Q: What does r2SCAN give for rutile IrO<sub>2</sub> (plane: (0 0 1), along: 1 0 0)?
A: The ideal strength τ<sub>max</sub> for (001)[100] shear is 38.6 GPa and the shear strain corresponding to the ideal shear strength is 35 %.

Q: What does r2SCAN give for AlB2-type NbB2 [P6/mmm] (plane: (0 0 1), along: 1 0 0)?
A: The ideal strength τ<sub>max</sub> for (001)[100] shear is 33.5 GPa and the shear strain corresponding to the ideal shear strength is 35 %.

Q: What does r2SCAN give for B<sub>6</sub>Be<sub>2</sub>Nb<sub>3</sub>Ti [#191] (plane: (0 0 1), along: 1 0 0)?
A: The ideal strength τ<sub>max</sub> for (001)[100] shear is 43.8 GPa and the shear strain corresponding to the ideal shear strength is 30 %.

Q: What does r2SCAN give for NbWB2 [I41md] (plane: (0 0 1), along: 1 0 0)?
A: The ideal strength τ<sub>max</sub> for (001)[100] shear is 33.2 GPa and the shear strain corresponding to the ideal shear strength is 22 %.

Task: estimate the r2SCAN result for IrO<sub>6</sub>Os<sub>2</sub> [#136] (plane: (0 0 1), along: 1 0 0).
Answer: ideal strength τ<sub>max</sub> for (001)[100] shear 39.3 GPa and shear strain corresponding to the ideal shear strength 38 %

Task: estimate the r2SCAN result for OTi [#189] (plane: (0 0 1), along: 1 0 0).
Answer: ideal strength τ<sub>max</sub> for (001)[100] shear 20.2 GPa and shear strain corresponding to the ideal shear strength 20 %

Q: What does r2SCAN give for alpha-Cr<sub>2</sub>O<sub>3</sub> (plane: (0 0 1), along: 1 0 0)?
A: The ideal strength τ<sub>max</sub> for (001)[100] shear is 27.8 GPa and the shear strain corresponding to the ideal shear strength is 22 %.

Q: What does r2SCAN give for NiAl2O4 [P4122] (plane: (0 0 1), along: 1 0 0)?
A: The ideal strength τ<sub>max</sub> for (001)[100] shear is 29.2 GPa and the shear strain corresponding to the ideal shear strength is 25 %.

Task: estimate the r2SCAN result for O<sub>3</sub>W<sub>2</sub> [#167] (plane: (0 0 1), along: 1 0 0).
Answer: ideal strength τ<sub>max</sub> for (001)[100] shear 29.8 GPa and shear strain corresponding to the ideal shear strength 15 %

Task: estimate the r2SCAN result for C<sub>2</sub>CdTi<sub>2</sub>Zr [#194] (plane: (0 0 1), along: 1 0 0).
Answer: ideal strength τ<sub>max</sub> for (001)[100] shear 2.5 GPa and shear strain corresponding to the ideal shear strength 6 %

Task: estimate the r2SCAN result for Ba<sub>3</sub>O<sub>12</sub>Ta<sub>4</sub> [#123] (plane: (0 0 1), along: 1 0 0).
Answer: ideal strength τ<sub>max</sub> for (001)[100] shear 22.6 GPa and shear strain corresponding to the ideal shear strength 22 %

Task: estimate the r2SCAN result for C<sub>2</sub>CdNbTi<sub>2</sub> [#194] (plane: (0 0 1), along: 1 0 0).
Answer: ideal strength τ<sub>max</sub> for (001)[100] shear 3.7 GPa and shear strain corresponding to the ideal shear strength 8 %

Q: What does r2SCAN give for tetragonal BMo<sub>2</sub> (plane: (0 0 1), along: 1 0 0)?
A: The ideal strength τ<sub>max</sub> for (001)[100] shear is 27.0 GPa and the shear strain corresponding to the ideal shear strength is 25 %.

Task: estimate the r2SCAN result for B<sub>6</sub>Cd<sub>3</sub>Ti<sub>4</sub> [#187] (plane: (0 0 1), along: 1 0 0).
Answer: ideal strength τ<sub>max</sub> for (001)[100] shear 3.4 GPa and shear strain corresponding to the ideal shear strength 6 %